Simulation summary

formula & space group & case & theory & result \\
\hline
4H-SiC, doped with 10^18.34 cm⁻³ Al, grown at 2100 °C with anion share 1 & - & - & VASP (PBEsol with hybrid band edges) & decimal logarithm of the hole number density per cubic centimetre 16.11; acceptor ionisation energy 0.354 eV; log10 dopant solubility [cm^-3] 20.24; supersaturation in energy terms -1.45 eV \\
intermetallic CaThIr & Cmcm, No. 63 & - & r2SCAN+rVV10 & lowest optical phonon frequency at Γ 20 cm⁻¹; frequency of the highest optical mode at q = 0 neglecting LO–TO splitting 192 cm⁻¹ \\
CoRhO2(OH)2(401) slab & Cm, No. 8 & NM calculation & r2SCAN+rVV10 & surface energy 1.14 J/m^2 \\
calcium copper arsenide CaCuAs & P-6m2, No. 187 & (10-12) slab & DFT-r2SCAN & surface energy 1.02 J/m^2 \\